bare (110) face of tungsten, reaction Si(OH)(OtBu)3 → Si(OH)(OtBu)2* + OtBu* (Si(OH)(OtBu)3 = tris(tert-butoxy)(hydroxy)silane), 1.13 nm² cell; optB88-vdW//r2SCAN+rVV10 (remark: not checked against measurements); reaction energy from the separated reactants to the adsorbed products, with the surface annealed -2.87 eV